We ran r²SCAN+rVV10 on a surface Si atom (bonded to 4 N; 0.2 Å below the adsorbate-free surface's top heavy atom) beside reacted CF4 (split into CF2 (on N) and 2 × F (on Si)) on pristine β-Si$_{3}$N$_{4}$(0001) (coverage 0.67 × 10¹⁴ cm⁻²) (remark: the surface is metastable, as it has a lower form; other products may be lower) and found that its smallest bonded Si–N distance is 1.67 Å and its distance from Si to its farthest bonded N neighbor is 1.83 Å.